We ran r2SCAN on W2Mn3Si (tungsten manganese silicide) (R-3m, rhombohedral) and found that its bulk modulus is 252 GPa.
We ran r2SCAN+rVV10 on C32H24N2O14Rh2 (P-1, triclinic) and found that its nearest neighbours (H–C) is 1.08 Å, its nearest neighbours (O–O) is 1.21 Å, its nearest neighbours (C–O) is 1.27 Å, its nearest neighbours (N–C) is 1.34 Å, its nearest neighbours (C–C) is 1.38 Å and its nearest neighbours (Rh–O) is 2.02 Å.
We ran r2SCAN on the V-Fe-Ni compound V4FeNi5 (P4/mmm, tetragonal) and found that its states at the Fermi level is 0.74 per eV per atom.
When the Sc-Au-Ga compound Sc6AuGa3 (P21/m, monoclinic) is calculated with r2SCAN, the states at the Fermi level per eV per atom of its element (Sc 3d) is 0.77, the states at the Fermi level per eV per atom of its element (Au 5d) is 0.071, the states at the Fermi level per eV per atom of its element (Ga 4s) is 0.017 and the states at the Fermi level per eV per atom of its element (Ga 4p) is 0.22.
We ran r2SCAN on CuInZrS3 (copper indium zirconium sulfide) (Cmcm, orthorhombic) and found that its electrons per atom (filled shells, S 3p) is 4.7 and its band centre from the valence band top (filled shells, S 3p) is -3.57 eV.
When the Y-Fe-In compound Y4Fe3In16 (P4/mmm, tetragonal) is calculated with r2SCAN, the electrons per atom (filled shells, Y 4d) is 2.3, the band centre from the Fermi level (filled shells, Y 4d) is -2.34 eV, the electrons per atom (filled shells, Fe 3d) is 6.8, the band centre from the Fermi level (filled shells, Fe 3d) is -2.64 eV, the electrons per atom (filled shells, In 5s) is 1.1 and the band centre from the Fermi level (filled shells, In 5s) is -5.88 eV.
We ran r2SCAN+rVV10 on BiY4Sb2Se (P2/m, monoclinic) and found that its reflectance (450 nm) is 36 %, its reflectance (550 nm) is 37 %, its reflectance (633 nm) is 35 % and its reflectance (650 nm) is 34 %.
When the Mn-Ni-Zn compound MnNi4Zn3 (R-3m, rhombohedral) is calculated with r2SCAN, the volume is 11.8 Å³ per atom.
We ran r2SCAN on Y6PdS4 (yttrium palladium sulfide) (Cmcm, orthorhombic) and found that its magnetisation is 0.026 T and its spin polarisation at Fermi level is -2 %.
We ran r2SCAN on the Ag-Ga compound Ag5Ga3 (Immm, orthorhombic) and found that its electrons per atom (filled shells, Ag 4d) is 9.8, its band centre from the Fermi level (filled shells, Ag 4d) is -5.27 eV, its electrons per atom (filled shells, Ga 4s) is 1.4, its band centre from the Fermi level (filled shells, Ga 4s) is -6.18 eV, its electrons per atom (filled shells, Ga 4p) is 2.4 and its band centre from the Fermi level (filled shells, Ga 4p) is -3.71 eV.
We ran r2SCAN on Y6Rh2Ge (Immm) and found that its resistivity times mean free path along worst axis is 57.0 ×10⁻¹⁶ Ω m².
We ran r2SCAN on the Zr-Ag-Au compound ZrAg2Au (I-4m2, tetragonal) and found that its field gradient Vzz (Zr) is 3.50 ×10²¹ V/m², its field gradient's asymmetry (Zr) is 0.00, its quadrupole coupling size (Zr) is 14.9 MHz and its highest NQR line (Zr) is 4.47 MHz.
When the Sr-Rh-Ir-In compound Sr2RhIrIn4 (Amm2, orthorhombic) is calculated with r2SCAN, the interband ε2 (3 eV) is 9.8 and the interband ε2 (5 eV) is 4.8.
We ran r2SCAN on Sr4Pd4O11 (strontium palladium oxide) (Pm, monoclinic) and found that its electron mass (along b) is 0.63 m_e, its electron mass (at 5° from [10−1]) is 5.7 m_e and its electron mass (at 4° from [101]) is 6.3 m_e.
When CsYGe2Cl8 (P-1) is calculated with r2SCAN+rVV10, the field gradient Vzz (Ge) is -16.6 ×10²¹ V/m², the field gradient's asymmetry (Ge) is 0.16, the quadrupole coupling size (Ge) is 78.5 MHz and the highest NQR line (Ge) is 13.1 MHz.
When Cu2TcCl6 (copper technetium chloride) (R-3, rhombohedral) is calculated with r2SCAN+rVV10, the distance to the next valence band of its spin is 0.00 eV.
When Ca3Ge2P4 (P21/c, monoclinic) is calculated with r2SCAN, the distance to the next valence band is 0.19 eV.
We ran r2SCAN on Ni2AlSi3 (nickel aluminum silicide) (C2221, orthorhombic) and found that its interband ε2 (0.5 eV) is 20, its interband ε2 (0.75 eV) is 27, its interband ε2 (1 eV) is 25, its interband ε2 (1.25 eV) is 17, its interband ε2 (1.5 eV) is 16 and its interband ε2 (2 eV) is 16.
When Ac2UPuN4 (actinium uranium plutonium nitride) (P2/m, monoclinic) is calculated with r2SCAN, the states at Fermi level with spin-orbit coupling is 0.46 per eV per atom.
We ran r2SCAN+rVV10 on EuTh4As5 (C2/m) and found that its sizes of spin moments (with spin-orbit coupling, Eu) is 6.67 μB.
We ran r2SCAN shifted to the HSE06 gap on AlNaAsH (P63mc, hexagonal) and found that its onset of direct absorption at 1 per μm is 3.39 eV, its calculated onset above band gap is 0.60 eV, its onset of direct absorption at 10 per μm is 3.73 eV, its direct absorption at 589 nm is 0.00 per μm and its efficiency of an ideal solar cell 0.5 μm thick by direct absorption is 1.4 %.
We ran r2SCAN on the Mo-Cr-Rh compound MoCrRh4 (Amm2, orthorhombic) and found that its elastic constant (C11) is 464 GPa, its elastic constant (C12) is 146 GPa, its elastic constant (C13) is 155 GPa, its elastic constant (C22) is 424 GPa, its elastic constant (C23) is 158 GPa and its elastic constant (C33) is 431 GPa.
When Y3Mg3CuSn2 (P-62m) is calculated with r2SCAN, the wavelength (dip in reflectance) is 560 nm and the reflectance (dip in reflectance) is 51 %.
We ran r2SCAN on NaLi4Pa3Se8 (sodium lithium protactinium selenide) (R-3m, rhombohedral) and found that its field gradient Vzz (Na) is 0.12 ×10²¹ V/m², its field gradient's asymmetry (Na) is 0.00, its quadrupole coupling size (Na) is 0.314 MHz and its highest NQR line (Na) is 0.157 MHz.
We ran r2SCAN on AgVF6 (C2/m) and found that its volume is 14.4 Å³ per atom.
We ran r2SCAN on CaAuZn3 (Cmcm) and found that its nearest neighbours (Au–Zn) is 2.55 Å, its nearest neighbours (Zn–Zn) is 2.55 Å and its nearest neighbours (Ca–Au) is 3.15 Å.
We ran r2SCAN on SrAg3Au (I4mm) and found that its plasma frequency is 5.26 eV, its rms Fermi velocity is 7.79 ×10⁵ m/s, its resistivity times mean free path is 15.4 ×10⁻¹⁶ Ω m², its lowest plasma frequency is 4.86 eV, its highest plasma frequency is 5.98 eV and its resistivity times mean free path along best axis is 11.8 ×10⁻¹⁶ Ω m².
When Y3BC3 (P4/mmm, tetragonal) is calculated with r2SCAN, the field gradient Vzz (B) is -3.34 ×10²¹ V/m², the field gradient's asymmetry (B) is 0.00, the quadrupole coupling size (B) is 3.28 MHz and the highest NQR line (B) is 1.64 MHz.
When CaIrPdGe2 (calcium iridium palladium germanide) (I-4m2, tetragonal) is calculated with r2SCAN, the electrons per atom (filled shells, Ge 4p) is 3.1 and the band centre from the Fermi level (filled shells, Ge 4p) is -3.94 eV.
We ran r2SCAN+U on Ba5SrLa2Fe4O15 (Cc) and found that its effective density of valence states at 300 K is 3.1e+20 per cm³, its distance to the next valence band of its spin is 0.00 eV and its distance to the valence top of the other spin is 0.04 eV.
When Ce5V2O12 (cerium vanadium oxide) (P1, triclinic) is calculated with r2SCAN+U, the spin polarisation of current is 100 %.
We ran r2SCAN+rVV10 on Na7Al2Sb5 (sodium aluminum antimonide) (P21/m, monoclinic) and found that its volume is 26.6 Å³ per atom.